Rb4RuO5 in C2; r2SCAN shifted to the HSE06 gap; long-wavelength limit of the optical refractive index n_∞ 1.88; optical permittivity ε_opt 3.52; index of refraction n for 589 nm light 1.97; long-wavelength birefringence 0.171; birefringence at 589 nm 0.260; direct-transition absorption onset at α = 1 × 10⁴ cm⁻¹ 2.66 eV